Simulation summary

According to DFT-PBEsol, Hf_Ca (site 2 of 3) in trigonal Ag3 Ca2 Mg1 (space group P-3m1, no. 164) (1 in 12) has a D(E) averaged from about 0.4 eV below to about 0.4 eV above E_F of 0.555 states/eV per atom.

At the DFT-r2SCAN level, Ca_Pu in hexagonal plutonium trichloride (space group P63/m, no. 176) (1 in 6) (remark: doubtful) shows a D(E) averaged from about 0.4 eV below to about 0.4 eV above E_F of 0.520 states/eV per atom and a spin polarisation of the electronic states near the Fermi level of 100 %.

At the DFT-HSE06 level, tetragonal B2 Nb3 (space group P4/mbm, no. 127) shows a D(E) averaged from about 0.4 eV below to about 0.4 eV above E_F of 0.232 states/eV per atom.

According to r²SCAN+rVV10, tetragonal N5 Nb4 (space group I4/m, no. 87) has a D(E) averaged from about 0.4 eV below to about 0.4 eV above E_F of 0.221 states/eV per atom.

At the optB86b-vdW level, Al_Sn in hexagonal tin ditelluride (space group P63mc, no. 186) (1 in 8) shows a D(E) averaged from about 0.4 eV below to about 0.4 eV above E_F of 0.555 states/eV per atom.

According to DFT-PBEsol, monoclinic Ag1 Bi1 Sn2 (space group P21/m, no. 11) has a D(E) averaged from about 0.4 eV below to about 0.4 eV above E_F of 0.451 states/eV per atom.

At the DFT-r2SCAN level, Cu_Ni in monoclinic Co2 Ni1 Pd3 (space group Cm, no. 8) (1 in 6) shows a D(E) averaged from about 0.4 eV below to about 0.4 eV above E_F of 0.854 states/eV per atom, a spin polarisation of the electronic states near the Fermi level of -66.00 %, a net μ_spin per cell of 34.06 μ_B and a maximum local spin moment of 2.229 μ_B.

According to DFT-r2SCAN, a neutral Hf-on-Co antisite in HfCoPtIn (space group R3m) (32-atom cell) has a D(E) averaged from about 0.4 eV below to about 0.4 eV above E_F of 0.362 states/eV per atom, a spin polarisation of the electronic states near the Fermi level of -2.86 %, a net μ_spin per cell of 1.343 μ_B and a maximum local spin moment of 1.682 μ_B.

According to DFT-r2SCAN, neutral Si_Pt (5-fold site) in tetragonal La2 Pt3 Si4 V1 (space group P-4m2, no. 115) (30-atom cell) has a D(E) averaged from about 0.4 eV below to about 0.4 eV above E_F of 0.408 states/eV per atom, a spin polarisation of the electronic states near the Fermi level of 17.35 %, a net μ_spin per cell of 6.289 μ_B and a maximum local spin moment of 2.019 μ_B.

At the MS-B86bl level, neutral V_Y in tetragonal Ge4 Mg1 Pt3 Y2 (space group P-4m2, no. 115) (30-atom cell) shows a D(E) averaged from about 0.4 eV below to about 0.4 eV above E_F of 0.427 states/eV per atom.

According to r²SCAN+D3(BJ), neutral V_Sc (5-fold site) in trigonal As3 Sc10 Se3 (space group P31m, no. 157) (48-atom cell) has a D(E) averaged from about 0.4 eV below to about 0.4 eV above E_F of 0.679 states/eV per atom.

At the r²SCAN+SOC level, Ag_In in rhombohedral In1 La1 Pd1 Pt1 (space group R3m, no. 160) (1 in 8) shows a D(E) averaged from about 0.4 eV below to about 0.4 eV above E_F of 0.456 states/eV per atom.

At the rev-vdW-DF2 level, As_Ti in B1 titanium monocarbide (1 in 16) shows a D(E) averaged from about 0.4 eV below to about 0.4 eV above E_F of 0.222 states/eV per atom.

At the DFT-r2SCAN level, Hf substituting for Nb in Ti3Nb2Ru5 (space group P-1) (1 in 6) shows a D(E) averaged from about 0.4 eV below to about 0.4 eV above E_F of 0.610 states/eV per atom.

At the r²SCAN+SOC level, rhombohedral Co3 Ge1 Y2 (space group R-3m, no. 166) shows a D(E) averaged from about 0.4 eV below to about 0.4 eV above E_F of 1.044 states/eV per atom.

At the DFT-r2SCAN level, orthorhombic Ag1 Al4 Cu3 Ti4 (space group Amm2, no. 38) shows a D(E) averaged from about 0.4 eV below to about 0.4 eV above E_F of 0.512 states/eV per atom, a spin polarisation of the electronic states near the Fermi level of -0.67 % and a maximum local spin moment of 1.214 μ_B.